Computed values

## Ca4Cd3Ag (Im-3m)
PBEsol results
formation energy: -0.33 eV per atom

## ClGdO3Se (Pnma), substitutional P impurity at the O site (2-fold site), 1 in 12
r2SCANh results
calculated largest spacing between adjacent energy levels near the Fermi level: 1.648 eV
calculated energy of the lowest unoccupied state relative to the highest occupied state: 1.570 eV
net spin magnetisation per cell: 29 μB
largest single-site spin moment (m_max): 6.948 μB

## TiW2MoAl12 (Pmm2)
HSE06 results
near-Fermi-level density of states (DOS, window half-width ≈ 0.4 eV): 0.288 states/eV per atom

## Mg2CuInSe4 (magnesium copper indium selenide) (Cm), neutral In monovacancy, 32-atom cell, from the pure elements
LDA results
remark: doubtful: it includes the strain energy of another functional's geometry
formation energy E_f: 3.19 eV